DFT results

| compound | space group | case | theory | remark | result | observed |
|---|---|---|---|---|---|---|
| Hg2ZnTe3 | - | (010) film, thickness ≈ 13 Å, indexed as {110} in the underlying cubic cell | RPBE+D3 | - | calculated VBM–CBM gap 0.85 eV | - |
| Sc2SeTe2 | - | neutral selenium on the tellurium site (6-fold site) in a sheet, 35-atom cell, μi = μi(pure element) | PET-OMat-S (machine-learned potential) | - | ΔEf -0.64 eV | - |
| ordered Mg0.5Zn0.5F2 | P-42_1m, tetragonal | (100) facet, d_slab = 7.1 Å | GGA-PBE | - | surface formation energy 0.51 J/m2 | - |
| HfZrTiN3 | P3m1, trigonal | carbon replacing nitrogen (next to 3 Ti and 3 Zr), 1 out of 12 | LAK | doubtful: it includes the strain energy of another functional's geometry | energy of substitution 1.26 eV | - |
| ordered Si0.75Ge0.25O2 | C2, monoclinic | neutral germanium on the silicon site (site 2 of 2), 24-atom simulation cell | GGA-PBE | - | mean outward displacement of first-shell atoms from the defect site 0.123 Å; largest displacement magnitude among host-lattice atoms 0.167 Å | - |
| AuIn2 | Fm-3m | (110) surface, 7.1 Å film | GGA-PBE | - | work function 4.03 eV | - |
| galena (lead sulfide) | - | (001) facet, d_slab = 11.8 Å | HSEsol | - | calculated Eg^dir 1.696 eV | bulk PbS (rocksalt, Fm-3m): smallest direct gap 0.41 eV (300 K, direct) |
| Li2HfWO6 | R3 | Pb substituting for Li (3-fold site), 1 in 8 | GGA-PBEsol | doubtful | net μ_spin per cell 0.005 μB; maximum local spin moment 0.001 μB | - |
| Cd3MgZn2Te6 | P31m | - | GGA-PBEsol | - | longitudinal acoustic velocity (polycrystalline average) 3.401 km s⁻¹; polycrystalline transverse sound velocity 1.686 km s⁻¹; Debye characteristic temperature from elastic data 177.7 K | - |
| epsilon-tantalum nitride | P-62m, hexagonal | (10-10) facet, d_slab = 16.5 Å | AM05 | - | work function 3.87 eV | TaN (phase not stated): work function 4.3 eV (film, approximate, gate metal) |
| thallium tetrafluoroaluminate | I4/mcm, tetragonal | sulfur replacing fluorine (1-fold site), 1 out of 16 | GGA-PBE | - | maximum local spin moment 0.370 μB | - |
| CoNiAlIn | I4/mmm, tetragonal | - | PET-OMat-S (machine-learned potential) | - | V/N 13.7 Å3/atom | - |